When an O atom (in C4H12O4Ti; bonded to C and Ti, and to Si of the surface) of reacted Ti(OMe)4 (turned into C4H12ClO4Ti (with Cl from the slab, on Si)) on Cl-covered Si(100)-p(2×1) with all dimers doubly occupied (one Cl per dimer Si) (surface concentration Γ = 0.85 nm⁻²) is calculated with r2SCAN+rVV10 (remark: other products may be lower), the d(O–C) is 1.46 angstrom, the d(O–Ti) is 2.29 angstrom, the adsorbate–substrate bond distance d(O–Si) is 1.69 angstrom and the vertical distance above the highest heavy atom of the adsorbate-free surface is -0.2 angstrom.

When an O atom (neighbours In at 2.12 Å (which has 5 O), In at 2.18 Å (6 O), In at 2.22 Å (5 O), In at 2.23 Å (6 O); 2.38 Å from the defect) at an O vacancy (charge +2; the missing O was bonded to 3 In and 1 Zn; nearest metals Zn at 1.9 Å, In at 2.1 Å, In at 2.4 Å, In at 2.9 Å and In at 3.3 Å) in amorphous In-Zn oxide (In:Zn = 2:1) is calculated with LAK with a full core hole on r2SCAN geometries (remark: such values missed their lab check; a learned potential made the glass; includes a lasting rearrangement of the glass), the E_onset(with defect) − E_onset(without defect) for the same atom's O K-edge absorption is 0.37 eV and the O K-edge XAS centroid shift vs. the same atom in the defect-free structure is -0.20 eV.

When a pair made of O-site N and an Al vacancy in theta-Al2O3 (C2/m, no. 12) (charge 0, at a 3-fold site of O, Cs symmetry, local vibrational mode: the only one, mainly a stretch of O-N) is calculated with RPBE at r2SCAN's lattice (remark: its lab check passed, but had no case like this), the harmonic wavenumber is 1324 1/cm.

When Hf-site Sr in ordered Hf0.5Zr0.5O2 (Pc, no. 7) (M_tot = 2 μ_B at q = +2, M_tot = 1 μ_B at q = +1) is calculated with r²SCAN (remark: the same atoms are lower as another defect; the host itself traps this carrier about as well; this method missed its lab check), the (+/2+) thermodynamic transition level above the valence band edge is 0.01 eV and the (+/2+) thermodynamic transition level below the conduction band edge is 4.45 eV.

We ran ωB97M-V//ωB97X-D3(BJ) on the product complex (PC) for the silylation RhCl3(g) + SiHCl3(g) → Rh(SiCl3)Cl2(g) + HCl(g) (spin singlet) (remark: not checked against measurements; a ground state's spin is unsure) and found that its enthalpy minus the summed enthalpies of the isolated reactants, all at 298 K is -159.6 kJ mol⁻¹.

We ran r2SCAN with HSE06 band edges on Ge on As's site in luzonite Ga3AlAs4 (P-43m) (an ordered alloy, in the growth that favours it most, with chemical potentials relative to the elements of 0 eV for Ge and -0.9 eV for As) (remark: not checked against measurements) and found that its defect formation energy of the 0 charge state for EF at the valence band edge is 0.98 eV, its defect formation energy of the -1 charge state for EF at the valence band edge is 1.11 eV and its formation energy with the Fermi level at midgap is 0.28 eV.

When one Kr atom in ZrSiO4 glass (at one cell's bottleneck, in a ring of 5 Zr, 4 Si and 9 O atoms, centred 1.84 Å from the nearest atom of the undisturbed glass, closest contact Kr to O 2.63 Å, at the transition state) is calculated with r2SCAN+rVV10 (remark: a learned potential made the glass; bonds of the glass change), the Bader effective charge of krypton is 0.02 e, the maximum host-atom displacement is 1.35 angstrom and the strain energy stored in the glass is 1.26 eV.

We ran transition-state theory on HSE06-D3(BJ)//r2SCAN+rVV10 on the etch step (*Ge)2(*GeH)GeCl + H2O(g) → (*Ge)2GeCl(OH) + *GeH2 (H2O breaking the Ge-Ge dimer bond) on (2×1) Ge(100) with one hydrogen atom chemisorbed on each atom of the surface dimers (1.28 nm² slab model) (remark: r2SCAN+rVV10 missed its lab check on barriers) and found that its log10 of the rate of passage through the TS in s⁻¹ per free site from the gas-phase reactant at 1 Torr and 25 °C is -15.4, its log10 of the rate of passage through the TS in s⁻¹ per free site from the gas-phase reactant at 1 Torr and 250 °C is -7.7, its log10 of the rate of passage through the TS in s⁻¹ per free site from the gas-phase reactant at 1 Torr and 600 °C is -3.4, its log₁₀[k(25 °C)/s⁻¹] for reaction from the adsorbed complex is -9.9 and its log₁₀[k(250 °C)/s⁻¹] for reaction from the adsorbed complex is -0.7.